First-principles data

| Compound | Space group | System | Theory | Result |
|---|---|---|---|---|
| ordered PbSe0.8Te0.2 | Immm, orthorhombic | (100) face, 8.7 Å thick film | r²SCAN | E_surf 0.3 J m⁻² |
| Y3RhNi | P21/m | (110) surface, 13.7 Å film | GAM | electron work function 2.8 eV |
| MgCd2Se2Te | P3m1 | neutral H interstitial, 24-atom cell | r2SCAN+rVV10 | calculated largest Eg near the Fermi energy 0.728 eV; calculated E_LUMO − E_HOMO 0.000 eV |
| Ru3Ca2O8 | P1, triclinic | Sb_Ru defect (site 2 of 3), 1 out of 6 | LDA | total spin magnetic moment of the cell 2.946 μB; maximum site-projected spin moment 0.682 μB |
| ordered Cs0.5Rb0.5Ag3Te2 | C2/m, monoclinic | - | mBJ | calculated electronic band gap 2.8 eV |
| Zr8C4O3 | C2/m, monoclinic | neutral v_Zr defect (next to 3 C and 2 O), 30-atom supercell, referenced to the pure elements | GGA-PBEsol | E_form 4.0 eV |
| HgCsBrI2 | P21/m, monoclinic | (010) face, 10.1 Å thick film | HSE | calculated electronic band gap 3.3 eV |
| Cu5ZnO8 | I-4m2 | Li substituting for Cu (4-fold site), 1 in 10 | GGA-PBEsol | a 5.824 Å; cell parameter along the c axis 8.245 Å; ⟨dNN⟩ (dopant site, 4-fold coordination) 1.991 Å; atomic volume change ΔΩ/Ω0 0.126 % |
| Cr5Te6Se2 | C2/m | neutral Se vacancy, 26-atom cell, from the pure elements | r²SCAN | E_form 2.2 eV |
| ordered HfPdCuIn0.5Ga0.5 | P-4m2, tetragonal | neutral v_Ga defect, 32-atom supercell, referenced to the pure elements | r²SCAN | E_form 2.8 eV |
| AlPt2CaSi | P4/nmm, tetragonal | (100) face, 8.3 Å thick film | HSE12 | electron work function 4.0 eV |
| Cr2Pt6B | - | (111) film, about 14 Å thick (on the ordered crystal's own axes) | GGA-PBEsol | net magnetization 0.7 μB per atom |